Computed values

PBEsol+SOC gives NbW2 [P-3m1] an electronic density of states near the Fermi level (within about 0.2 eV) of 0.795 states/eV per atom and an avg. Fermi velocity vF of 5.387 10⁵ m/s. PBE predicts that CrNbCN [R3m] (remark: doubtful) has an electronic density of states near the Fermi level (within about 0.2 eV) of 0.305 states/eV per atom and a spin polarization P close to the Fermi level of -26.21 %. GFN1-xTB (tight binding) gives a nanosheet of NbSe2 (+0.75% biaxial strain in its plane) an electronic density of states near the Fermi level (within about 0.2 eV) of 1.593 states/eV per atom, an E_strain of 0.635 meV/atom and a mean normal membrane stress (tension positive) of 0.409 N/m. PBE gives a nanosheet of ZrTi3Te4P2 (+3% biaxial strain in its plane) an electronic density of states near the Fermi level (within about 0.2 eV) of 0.385 states/eV per atom. LDA predicts that HfNb3N4 [Pmm2] (+1.5% biaxial strain in the (010) plane, other dimensions held) has an electronic density of states near the Fermi level (within about 0.2 eV) of 0.357 states/eV per atom. PBE gives α-Ta2C (+2% biaxial strain in the (0001) plane) an electronic density of states near the Fermi level (within about 0.2 eV) of 0.255 states/eV per atom, an avg. Fermi velocity vF of 4.246 10⁵ m/s, an E_strain of 18.31 meV/atom and a mean in-plane stress σ∥ (positive = tensile) of 10.23 GPa. LDA predicts that HfAlTaN3 [P3m1] has an electronic density of states near the Fermi level (within about 0.2 eV) of 0.192 states/eV per atom. PBE gives Re2SSe3 [P3m1] an electronic density of states near the Fermi level (within about 0.2 eV) of 0.697 states/eV per atom. r2SCAN gives AlB2-type ScB2 (-1% uniaxial strain along [1-100]) an electronic density of states near the Fermi level (within about 0.2 eV) of 0.282 states/eV per atom, an avg. Fermi velocity vF of 6.329 10⁵ m/s, an E_strain of 1.683 meV/atom and an axial stress under uniaxial loading (tensile positive) of -5.155 GPa. WC gives FePtPd2 [Fm-3m] (at 4 GPa) an electronic density of states near the Fermi level (within about 0.2 eV) of 0.819 states/eV per atom, an avg. Fermi velocity vF of 3.054 10⁵ m/s, a spin polarization P close to the Fermi level of -17.89 % and a highest spin magnetic moment among all atomic sites of 3.112 Bohr magnetons. LDA gives CdI2-type PtSe2 (+1% biaxial strain in the (0001) plane) an electronic density of states near the Fermi level (within about 0.2 eV) of 0.248 states/eV per atom, an E_strain of 2.529 meV/atom and a mean in-plane stress σ∥ (positive = tensile) of 2.086 GPa. PBEsol predicts that MgAgHgSn [F-43m] has an electronic density of states near the Fermi level (within about 0.2 eV) of 0.487 states/eV per atom and an avg. Fermi velocity vF of 10.27 10⁵ m/s. PBE+D3(BJ) gives Cu2ZnSnO4 [P4mm] an electronic density of states near the Fermi level (within about 0.2 eV) of 0.303 states/eV per atom. PBE predicts that Ni3Cu [I4/mmm] has an electronic density of states near the Fermi level (within about 0.2 eV) of 1.252 states/eV per atom, an avg. Fermi velocity vF of 2.122 10⁵ m/s, a spin polarization P close to the Fermi level of -68.03 %, a highest spin magnetic moment among all atomic sites of 0.559 Bohr magnetons and an energy difference ΔE with respect to the R-3m phase of 14.02 meV/atom. PBEsol gives RhAgCu [P3m1] an electronic density of states near the Fermi level (within about 0.2 eV) of 0.879 states/eV per atom. r2SCAN predicts that Hf2Ti2CrN5 [I4mm] has an electronic density of states near the Fermi level (within about 0.2 eV) of 0.467 states/eV per atom, a spin polarization P close to the Fermi level of -3.71 % and a highest spin magnetic moment among all atomic sites of 0.393 Bohr magnetons. PBEsol predicts that TaWN2 [Pmm2] (+0.5% biaxial strain in the (010) plane) has an electronic density of states near the Fermi level (within about 0.2 eV) of 0.389 states/eV per atom, an avg. Fermi velocity vF of 5.130 10⁵ m/s, an E_strain of 1.300 meV/atom and a mean in-plane stress σ∥ (positive = tensile) of 4.155 GPa. LDA predicts that BiO2 [P42/mnm] (+2.4% uniaxial strain along [001]) has an electronic density of states near the Fermi level (within about 0.2 eV) of 0.372 states/eV per atom. PBE gives Na2Br3 [R-3c] an electronic density of states near the Fermi level (within about 0.2 eV) of 1.266 states/eV per atom. PBE+rVV10L gives B2 FeCo [Pm-3m] an electronic density of states near the Fermi level (within about 0.2 eV) of 0.720 states/eV per atom, an avg. Fermi velocity vF of 3.853 10⁵ m/s, a spin polarization P close to the Fermi level of -56.43 % and a highest spin magnetic moment among all atomic sites of 2.778 Bohr magnetons. In experiments on FeCo (Pm-3m), the ordered moment is 2.9 μB (for Fe). LAK predicts that NiAl4 [R-3m] has an electronic density of states near the Fermi level (within about 0.2 eV) of 0.363 states/eV per atom. r2SCAN gives NaBiH6 [R-3] (-0.75% biaxial strain in the (0001) plane) (remark: doubtful) an electronic density of states near the Fermi level (within about 0.2 eV) of 0.031 states/eV per atom. LDA predicts that ScNbCo2Sn2 [R3m] has an electronic density of states near the Fermi level (within about 0.2 eV) of 1.145 states/eV per atom. PBEsol gives TaW2N3 [P-6m2] an electronic density of states near the Fermi level (within about 0.2 eV) of 0.424 states/eV per atom.